Computed values

substitutional chlorine impurity (Cl_O) in an amorphous oxide of In and Ga in the atomic ratio 1:5, relative to half a molecule each of Cl2 and O2, electron chemical potential at the CBM, O site originally bonded to Ga at 1.83, 1.95 and 1.95 Å | HSE06 (remark: a learned potential made the glass; not checked against measurements; one site in one model) | formation energy of the defect in the +1 charge state: 2.16 eV | formation energy of the defect in the -1 charge state: 3.16 eV
SiO2 on the (001) surface of Si0.75Ge0.25 constrained in plane to the silicon lattice, O vacancy with added F (charge +1; 1.8 Å into the amorphous SiO2 from the interface; nearest its centre are F at 0.0 Å, Si at 1.7 Å and Si at 2.0 Å) in a stack | PBEsol on HSE06 geometries (remark: atoms' shifts narrowly missed their lab check; one small model of the interface; the alloy is an ordered stand-in) | initial-state contribution to the defect-induced Si 2p binding-energy shift of an atom 1.7 Å from the defect's center: 1.43 eV | initial-state contribution to the defect-induced Si 2p binding-energy shift of an atom 2.0 Å from the defect's center: 1.21 eV | change in O 1s binding energy on introducing the defect (initial-state model, 2-atom average for the lower-valued of 2 kinds of site 2.6 Å from the defect centre): 0.95 eV | initial-state O 1s core-electron binding energy shift (ΔCEBE) induced by the defect on one atom lying 2.6 Å from its centre, the higher in value of 2 classes at that radius: 1.06 eV | initial-state contribution to the defect-induced O 1s binding-energy shift of an atom 2.7 Å from the defect's center: 0.96 eV | initial-state contribution to the defect-induced Ge 2p binding-energy shift of an atom 3.2 Å from the defect's center: 0.58 eV
low-density a-InGaZnO4 (ρ = 4.75 g/cm³), In atom (bonded to 5 O at 2.04 to 2.27 Å), no defects, quench #4 | r2SCAN with semicore states (remark: such values missed their lab check, which had only other elements; a learned potential made the glass) | quadrupole coupling constant C_Q of ¹¹⁵In: 270 MHz
TiO2 in the rutile structure with Nd on 2 of the Ti sites and 1 O site left vacant in 8 formula units, most stable arrangement identified, P1 cell fully relaxed at 0 GPa | r2SCAN+rVV10 (remark: not checked against measurements; the rutile cell is partly reconstructed) | Nd-site ECoN: 6 | largest Nd displacement magnitude u_max from ideal positions: 0.77 Å | largest O displacement magnitude u_max from ideal positions: 0.75 Å
cubic nickel monoaluminide in Pm-3m, no. 221, freestanding 0.61 nm (110) film, slab of 3 atomic layers, ordered O adlayer (8.6 atoms/nm²) on the top surface, 300 K, transport along [001] | r2SCAN (remark: not checked against measurements) | width-normalized ballistic conductance at ΔEF = -0.2 eV: 6.68 G₀/nm | width-normalized ballistic conductance at ΔEF = -0.1 eV: 6.76 G₀/nm | width-normalized ballistic conductance at ΔEF = +0.1 eV: 5.46 G₀/nm | width-normalized ballistic conductance at ΔEF = +0.2 eV: 4.61 G₀/nm
amorphous 5:1:6 indium-gallium-zinc oxide, Zn atom (bonded to 4 O; 3.93 Å from the defect) at an O vacancy (charge 0; the missing O was bonded to 1 In, 1 Ga and 1 Zn; nearest metals Ga at 1.5 Å, Zn at 1.7 Å, In at 2.4 Å, Zn at 3.2 Å and In at 3.7 Å) | r2SCAN (remark: such values missed their lab check; a learned potential made the glass) | ⁶⁷Zn C_Q: 34.5 MHz | quadrupolar asymmetry parameter ηQ: 0.44
gallium mononitride, arsenic incorporated on the nitrogen sublattice, charge +1, spin 1/2, about C1 symmetry, nucleus: N with 4 Ga at 1.93 to 1.97 Å, 3.2 Å from the atom with the most spin | HSE06 | smallest-magnitude principal value of the ¹⁴N hyperfine tensor: 4.14 MHz | ¹⁴N principal hyperfine coupling constant (middle by magnitude): 4.16 MHz | largest-magnitude principal value of the ¹⁴N hyperfine tensor: 18.5 MHz | core polarisation term of the ¹⁴N isotropic HFCC: -4.85 MHz
yttrium-substituted ZrO2 in the ferroelectric o-phase (Pca21) with a cation doping level of 12.5%, a compensating vacancy concentration of 3.12% of O sites and sequential dopant filling of adjacent (001) cation layers, fully relaxed Zr28Y4O62 supercell | r2SCAN+rVV10 (remark: the polar phase is strongly distorted) | lattice parameter a: 5.233 Å | lattice constant b: 5.115 Å | cell parameter c: 5.142 Å
amorphous In-Ga-Zn oxide (In:Ga:Zn = 1:3:2), O atom (bonded to 2 Ga and 1 Zn; 3.81 Å from the defect) at an O vacancy holding one H (charge -1; as H on metal; the missing O was bonded to 2 In and 1 Ga; nearest metals Ga at 1.8 Å, In at 1.8 Å, In at 2.0 Å, Ga at 3.2 Å and Ga at 3.2 Å) | r2SCAN (remark: not checked against measurements; a learned potential made the glass; it may ionize in a larger cell; metals trap two of the electrons, and in HSE06 such forms are almost never as stable as charge +1; without the cell's charged background, about 0.2 eV higher per unit of positive charge; with the core hole its sign may differ) | initial-state oxygen 1s core-electron binding energy minus its mean value in the film without defects: 0.13 eV | change in the atom's initial-state O 1s binding energy on introducing the defect: -0.05 eV
TiCl2 adsorbed on the Si-terminated TiSi(210) surface (b < c < a) | optB88-vdW//rev-vdW-DF2 (remark: the same calculation in rev-vdW-DF2 missed its lab check) | formation energy E_f with respect to solid titanium and gaseous HCl and H2: -4.12 eV
a single Co adatom at an A step (with a square microfacet) of Ni(111) | r2SCAN+rVV10 (remark: this method missed its lab check on barriers) | hop barrier on the terrace at the top of the step: 0.046 eV | Ed for hopping along the lower side of the step edge: 0.435 eV | step-down diffusion barrier via the hopping mechanism, relative to the upper-edge site: 0.562 eV | ES barrier for descent by hopping, E_saddle(step) − E_saddle(terrace): 0.616 eV | energy barrier for an adatom at the upper step edge to descend by exchange with a step-edge atom: 0.395 eV | step-edge (Ehrlich–Schwoebel) barrier for interlayer exchange, descent saddle minus terrace saddle: 0.449 eV
NiSi(010) (clean surface, Pnma indexing, b = shortest axis), F atom (bonded to Si of the surface; one of 3 alike) of reacted NF3 (split into N (on Ni and Si) and 3 × F (on Si)), at a coverage of 0.89/nm² | r2SCAN+rVV10 (remark: the thin slab distorts; the surface is metastable, as it has a lower form; other products may be lower) | F–Si bond length to the surface: 1.60 Å | z coordinate relative to the highest non-hydrogen atom of the slab without adsorbate: 1.6 Å
TiO2 (anatase) (101) surface, clean before treatment, with O loss of 5.2 atoms/nm² compensated by 2 F per lost O, surface unit cell of 1.16 nm² | r2SCAN+rVV10 | mean Bader charge before modification of surface Ti bonded to 1 F of the added atoms: 2.34 e | Q_Bader (mean, after modification) of surface Ti bonded to 1 added F: 2.38 e | pre-modification average Ti–O back-bond distance (bonds that remain unbroken) at surface Ti sites that bind 1 added F: 1.999 Å | mean d(Ti–O) of intact back bonds, post-modification, surface Ti with 1 added F: 1.934 Å
prereaction complex for the insertion MoCl5(g) + SiH2(g) → Mo(SiH2Cl)Cl4(g), doublet spin state | ωB97X-D3(BJ) | entropy change from the isolated reactants at 298 K and 1 bar: -156.3 J/(mol K) | Mo–H bond length (additional bond between the reactants): 1.81 Å | order of the additional molybdenum-hydrogen bond between the two reacting species from Mayer analysis: 0.52 | Hirshfeld group charge Q of the atoms originating from the first reactant: 0.00 e | fragment spin population of reactant 1: 1.06
Si dangling bond (backed by three Si) near the interface of SiO2 on Si(001) under 1.5% biaxial compression, d_int = 0.9 Å (in Si, from interface #2) | HSE06 (remark: one site in one model) | total spin magnetic moment (q = +1): 0.00 Bohr magnetons | distance from the Si atom to its nearest bonded neighbour, Si, charge state +1: 2.294 Å | IAO atomic charge of Si for the defect in charge state +1: 0.27 e
Ir in Fm-3m, in tension along [100], other stresses relaxed | r2SCAN | lateral strain normal to both the tensile axis and [010] at 1% elongation: -0.3 % | lateral strain normal to both the tensile axis and [010] at 2.5% elongation: -0.7 % | lateral strain normal to both the tensile axis and [010] at 5% elongation: -1.2 % | lateral strain normal to both the tensile axis and [010] at 7.5% elongation: -1.8 % | lateral strain normal to both the tensile axis and [010] at 10% elongation: -2.3 %
gaseous GaHMe2, name: hydridodimethylgallium | r2SCAN-D4//ωB97X-D3(BJ) (remark: not checked against measurements; the ion is at best metastable) | electron affinity (adiabatic): 0.06 eV | E(neutral) − E(anion) at the anion's equilibrium geometry: 0.76 eV
amorphous SiO2 with 4.1 OH per nm², NH3 adsorbed on a full inhibitor layer of bis(dimethylamino)dimethylsilane (bound by SiMe2(NMe2)2 + H* → SiC4H12N* + C2H7N; 2.1 per nm²), 1.45 nm² cell | rev-vdW-DF2//r2SCAN+rVV10 (remark: r2SCAN+rVV10 missed its lab check on layers' densities and losses; one patch of a glass that a learned potential made; the slab has a lower form) | ΔE_ads for the molecularly adsorbed state (negative = stable): -0.31 eV
fluorine–zinc neutral-atom pair in isolation, best candidate found for the electronic ground state | scalar-relativistic r2SCAN | highest occupied orbital eigenvalue εH at 0.45 Å: -3.26 eV | highest occupied orbital eigenvalue εH at 0.5 Å: -2.97 eV | highest occupied orbital eigenvalue εH at 0.6 Å: -2.56 eV | highest occupied orbital eigenvalue εH at 0.7 Å: -2.27 eV | highest occupied orbital eigenvalue εH at 0.8 Å: -1.97 eV | highest occupied orbital eigenvalue εH at 0.9 Å: -2.53 eV
Hf5Pd9P7 in Amm2, r2SCAN structure, axes a < c < b | LAK | ballistic-limit conductance per cross-sectional area, current crossing the (001) plane: 0.148 ×10¹⁵ S/m² | ballistic-limit conductance per cross-sectional area, current crossing the (100) plane: 0.152 ×10¹⁵ S/m² | ballistic-limit conductance per cross-sectional area, current crossing the (010) plane: 0.0900 ×10¹⁵ S/m² | ballistic-limit conductance per cross-sectional area, current crossing the (110) plane: 0.151 ×10¹⁵ S/m² | ballistic-limit conductance per cross-sectional area, current crossing the (101) plane: 0.166 ×10¹⁵ S/m² | ballistic-limit conductance per cross-sectional area, current crossing the (011) plane: 0.147 ×10¹⁵ S/m²
bare W(110), reaction AlMe2(OiPr) → AlMe(OiPr)* + Me* (AlMe2(OiPr) = isopropoxodimethylaluminium) at a full inhibitor layer of bis(dimethylamino)dimethylsilane (bound by SiMe2(NMe2)2 → SiC4H12N* + C2H6N*; 1.3 per nm²), 1.48 nm² cell, gas at 10 Pa | transition-state theory on rev-vdW-DF2//r2SCAN+rVV10 (remark: not checked against measurements; from a constrained structure, not a true saddle; other bonds change too; the inhibitors move aside, over an unknown barrier; the top may be a constrained point on the way into the layer; with estimated vibrations) | lg(r_net / s⁻¹) per site, competing pathways excluded, T = 150 °C: -16.1 | lg(r_net / s⁻¹) per site, competing pathways excluded, T = 250 °C: -13.5 | lg(r_net / s⁻¹) per site, competing pathways excluded, T = 350 °C: -11.7
atomic H adlayer on Co(0001), 0.85 nm² surface supercell | r2SCAN+rVV10//rev-vdW-DF2 (remark: not checked against measurements) | average formation energy per adsorbate at a coverage of 1.2 nm⁻², relative to gas-phase H2: -0.65 eV | average formation energy per adsorbate at a coverage of 4.7 nm⁻², relative to gas-phase H2: -0.62 eV | average formation energy per adsorbate at a coverage of 7.1 nm⁻², relative to gas-phase H2: -0.62 eV
elemental silicon, substitutional titanium, charge-state-specific ground-state geometry | DD-r2SCAN | elastic dipole P at charge 0, with Pij = P δij (positive for expansion of the host): 5.8 eV
elementary step BF(ads) + H(ads) → HF(ads) + B(ads) on Rh(111) | optB88-vdW//rev-vdW-DF2 (remark: not checked against measurements) | energy of reaction with all species adsorbed separately: 2.23 eV
the reaction CHNH2* → CNH2* + H* on Si-terminated PtSi(011) (axes b < a < c) | optB88-vdW//rev-vdW-DF2 (remark: the same calculation in rev-vdW-DF2 missed its lab check) | ETS − EIS, with the adsorbed reactant as initial state: 1.71 eV
gas-phase reaction Ta(NtBu)(NMe2)3 + H2O → Ta(NtBu)(NMe2)2(OH) + HNMe2 | ωB97M-V//PBE0-D3(BJ) (remark: not checked against measurements; the reactants first form a complex; the barrier from the reactants' complex may be much higher) | HTS − ΣH(separated reactants) at 298 K, one step: -8.9 kJ/mol | one-step free-energy barrier at T = 298 K and p = 1 bar, measured from the isolated reactants: 37 kJ/mol | one-step free-energy barrier at T = 500 K and p = 1 bar, measured from the isolated reactants: 69 kJ/mol | one-step free-energy barrier at T = 700 K and p = 1 bar, measured from the isolated reactants: 101 kJ/mol
GaN (wurtzite), Sc content 50% of cation sites, (0001) layer biaxially strained by +3%, one quasi-random Ga24Sc24N48 structure, one polar domain | r2SCAN (remark: not checked against measurements) | C11: 248 GPa | C12: 137 GPa | C13: 119 GPa | C33: 122 GPa | C44: 102 GPa
adlayer of dmap on Si-terminated NiSi2(111), 1.54 nm² cell, dmap: 1-dimethylamino-2-propoxide | r2SCAN+rVV10//rev-vdW-DF2 (remark: not checked against measurements) | mean energy of formation per adspecies at a surface density of 0.7 nm⁻², relative to CH4, H2O, NH3 and H2 gases: 2.96 eV | mean energy of formation per adspecies at a surface density of 1.3 nm⁻², relative to CH4, H2O, NH3 and H2 gases: 2.97 eV | mean energy of formation per adspecies at a surface density of 2.0 nm⁻², relative to CH4, H2O, NH3 and H2 gases: 2.97 eV | mean energy of formation per adspecies at a surface density of 2.6 nm⁻², relative to CH4, H2O, NH3 and H2 gases: 3.20 eV | mean energy of formation per adspecies at a surface density of 3.3 nm⁻², relative to CH4, H2O, NH3 and H2 gases: 3.36 eV | mean energy of formation per adspecies at a surface density of 3.9 nm⁻², relative to CH4, H2O, NH3 and H2 gases: 3.70 eV
gas-phase reaction WBr6 + H2 → WHBr5 + HBr | PBE0-D3(BJ)//ωB97M-V (remark: not checked against measurements) | HTS − ΣH(separated reactants) at 298 K, one step: 87.3 kJ/mol
SiHMe3 adsorbed on bare rutile SnO2(110), coverage 0.78 per nm², intact | r2SCAN+rVV10 (remark: at best metastable, as a reacted form is lower in r2SCAN+rVV10) | net Bader charge of the adsorbate: 0.17 e | adsorbate-induced shift of the vacuum level: -1.01 eV
2H-WSe2 (P63/mmc) with Ta on 12.5% of the W sites (2.0×10²¹ cm⁻³), bulk layered crystal, periodic array of neutral dopants, at the undoped r2SCAN+rVV10 lattice, no spin-orbit coupling | LAK on r2SCAN+rVV10 geometries (remark: the same calculation in HSE06 missed its lab check) | calculated change in Eg with doping (host-like valence edge to host-like conduction edge): -0.104 eV
substitutional Ag at the Ti site 1.3 Å below the Al-terminated γ-TiAl(110) surface, orientation given in four-atom-cell notation | BEEF-vdW on rescaled rev-vdW-DF2 geometries (remark: the same calculation in rev-vdW-DF2 missed its lab check on pure metals) | E_sub (Ag replacing Ti, solid Ag and Ti as references): 0.74 eV | E_segr from a like site at 4.2 Å depth to this site (negative if exothermic): -0.24 eV